{"formula": "neodymium-doped ZrO2 in the polar Pca2_1 phase, Nd on 6.25% of cation sites with compensating V_O on 1.56% of O sites", "case": "(001) film at 0% biaxial strain, one quasi-random Zr30Nd2O63 cell, uniform polarization reversal through the tetragonal structure", "xc": "LDA", "remark": "not checked against measurements", "polarization switching barrier [meV per formula unit]": 33.4, "relative energy of the reversed state (initial state = 0, dopants not redistributed) [meV per formula unit]": 26.2, "half the switched polarization along c [μC/cm²]": 48.2}
{"formula": "polar orthorhombic (Pca21) Hf0.5Zr0.5O2 with Sc on 12.5% of the cation sites and Mo on 6.25% of the cation sites", "case": "stress-free, one quasi-random Hf13Zr13Sc4Mo2O64 cell, uniform polarization reversal with oxygen crossing the cation planes, through Pbcm", "xc": "r2SCAN+rVV10", "remark": "not checked against measurements", "polarization switching barrier [meV per formula unit]": 158.1, "relative energy of the reversed state (initial state = 0, dopants not redistributed) [meV per formula unit]": 0.8, "half the switched polarization along c [μC/cm²]": 71.6}